Calculated properties

tantalum molybdenum vanadium sulfide (Ta$_{2}$MoVS$_{8}$) (Pmm2, no. 25), neutral v$_{S}$ (next to 1 Mo and 2 Ta), supercell of 24 atoms
functional: DFT (LDA)
DOS within ~0.4 eV of E$_{F}$: 0.578 states/eV per atom
electron spin polarization in an energy window around E$_{F}$: -3.58 %
total spin moment m$_{s}$ of the cell: 1.852 μ_B
maximum spin magnetic moment on a single atom: 0.624 μ_B

AgAuCu2In8 (I4/mmm)
functional: DFT-r2SCAN
B$_{0}$: 66 GPa

HgZn$_{2}$SSe$_{2}$(100) surface (I$\bar{4}$m2, no. 119), slab thickness = 8.0 Å
functional: DFT-HSE06
theoretical minimum direct band gap: 1.922 eV

ordered ScTe$_{0.5}$Se$_{0.5}$ (R3m, no. 160), S$_{Te}$, 1 of 7 replaced
functional: DFT-r2SCAN
unit cell dimension a: 3.876 Å
unit-cell edge length c: 20.51 Å
average of the 6 shortest interatomic distances from the doping site: 2.793 Å
atomic volume change ΔΩ/Ω$_{0}$: -1.950 %